crystal, space group, case, theory, remark, H⁺ formation energy at the hydrogen donor level [eV]
Pb3O4, "P4_2/mbc, #135", hydrogen interstitial (H_i), "derived from HSE06, and from the study of a defect (r2SCAN, against HSE06's band edges)", -, 0.53
Bi3InO6, R-3, interstitial H, "derived from HSE06, and from the study of a defect (r2SCAN, against HSE06's band edges)", -, 1.29
Ga5Bi3O12, "Ia-3d, #230", hydrogen interstitial (H_i), "derived from HSE06, and from the study of a defect (r2SCAN, against HSE06's band edges)", -, 1.81
Al14Sr12O33, "I-4, #82", hydrogen interstitial (H_i), "derived from HSE06, and from the study of a defect (r2SCAN, against HSE06's band edges)", -, 0.05
Pb2Ti3O8, C2/m, interstitial H, "derived from HSE06, and from the study of a defect (r2SCAN+rVV10, against HSE06's band edges)", -, 1.48
γ-Y2Si2O7, P21/c, interstitial H, "derived from HSE06, and from the study of a defect (r2SCAN, against HSE06's band edges)", -, 2.19
Dy2O3, "P-3m1, #164", hydrogen interstitial (H_i), "derived from HSE06, and from the study of a defect (r2SCAN, against HSE06's band edges)", 4f levels left out, 2.03
SrZn2O3, Immm, interstitial H, "derived from HSE06, and from the study of a defect (r2SCAN, against HSE06's band edges)", -, 1.64
pyrochlore Sc2Si2O7, "Fd-3m, #227", hydrogen interstitial (H_i), "derived from HSE06, and from the study of a defect (r2SCAN, against HSE06's band edges)", -, 2.80
Ta3Bi7O18, "P1, #1", hydrogen interstitial (H_i), "derived from HSE06, and from the study of a defect (r2SCAN, against HSE06's band edges)", -, 1.32
BaCa6O17P4, "R-3m, #166", hydrogen interstitial (H_i), "derived from HSE06, and from the study of a defect (r2SCAN, against HSE06's band edges)", -, 1.75